Calculated properties

Q: What does DFT-PBEsol give for IrNiSi4 (R-3m)?
A: The DOS near E$_{F}$ (about ±0.2 eV) is 0.222 states/eV per atom.

Q: What does optPBE-vdW give for the (11-20) surface of Mo2CoNi2Si4 (P-3m1) (7.5 Å film)?
A: The DOS near E$_{F}$ (about ±0.2 eV) is 0.960 states/eV per atom.

Q: What does DFT-r2SCAN give for Ga$_{2}$Pt$_{2}$Ba (P4/nmm)?
A: The DOS near E$_{F}$ (about ±0.2 eV) is 0.518 states/eV per atom.

Q: What does DFT-HSE06 give for the (110) surface of Pt4Au5 (I4/mmm) (18.1 Å film)?
A: The DOS near E$_{F}$ (about ±0.2 eV) is 0.499 states/eV per atom.

Q: What does DFT-PBEsol give for the PdRhSrP$_{2}$(100) surface (I$\bar{4}$m2) (8.3 Å thick film)?
A: The DOS near E$_{F}$ (about ±0.2 eV) is 0.488 states/eV per atom.

Task: estimate the DFT (LDA) result for Sn$_{2}$Al$_{3}$CoY$_{3}$ (P$\bar{6}$2m).
Answer: DOS near E$_{F}$ (about ±0.2 eV) 0.373 states/eV per atom

Q: What does DFT-HSE06 give for the (110) surface of Hf5In (P4/mmm) (8.8 Å film)?
A: The DOS near E$_{F}$ (about ±0.2 eV) is 0.815 states/eV per atom.

Q: What does BLYP give for the Al$_{3}$Ga$_{2}$Zn$_{2}$(100) surface (C2/m) (11.4 Å thick film)?
A: The DOS near E$_{F}$ (about ±0.2 eV) is 0.380 states/eV per atom.

Q: What does DFT-PBEsol give for the (110) surface of SrCa3Zn2 (P4mm) (5.3 Å film) (remark: doubtful)?
A: The DOS near E$_{F}$ (about ±0.2 eV) is 1.109 states/eV per atom.

Task: estimate the PBEsol+SOC result for the Pd$_{2}$PuSi$_{2}$(100) surface (I4/mmm) (8.1 Å thick film) (remark: not the ground state).
Answer: DOS near E$_{F}$ (about ±0.2 eV) 1.595 states/eV per atom, maximum atom-resolved spin moment 4.963 μB and maximum absolute local orbital moment 2.758 μB

Q: What does DFT-HSE06 give for the Zn$_{2}$Ni$_{2}$Ge(10$\bar{1}$0) surface (P$\bar{3}$m1) (13.6 Å thick film)?
A: The DOS near E$_{F}$ (about ±0.2 eV) is 0.324 states/eV per atom.

Q: What does DFT-PBEsol give for the (110) surface of ScPdNiGa (F-43m) (6.5 Å film)?
A: The DOS near E$_{F}$ (about ±0.2 eV) is 0.650 states/eV per atom.